DFT results

| formula | space group | system | method | remark | change in relaxed ideal work of fracture per Sn atom (energy at the new surface minus that in the bulk, negative if embrittling) [eV] | relative shift of the relaxed separation work from the pure-crystal value [%] |
|---|---|---|---|---|---|---|
| cubic iridium (Ir) | Fm-3m | (111) cleavage with Sn replacing Ir atoms at the fracture plane, 1 Sn per 4 primitive in-plane unit cells (planar density 3.91 × 10¹⁴ cm⁻²), electrically neutral cell, fracture plane between layers initially 2.22 Å apart | PBEsol on rescaled r2SCAN geometries | the same calculation in r2SCAN missed its lab check | -1.82 | -21.5 |